Task: estimate the PBEsol on HSE06 geometries result for substitutional vanadium on the Al site in Al1 N1 (charge +1, spin 1/2, about Cs symmetry, nucleus: N with 1 V at 1.91 Å and 3 Al at 1.92 to 1.93 Å, 1.91 Å from the atom with the most spin, mean of 3 alike) (remark: not a gapped ground state in this method; sensitive to the k-mesh).
Answer: ¹⁴N isotropic hyperfine coupling constant -3.61 MHz, ¹⁴N anisotropic hyperfine constant b (A∥ = a + 2b) 0.85 MHz, quadrupolar coupling constant CQ for nitrogen-14 -0.20 MHz and Voronoi atomic spin population ρ 0.010 electrons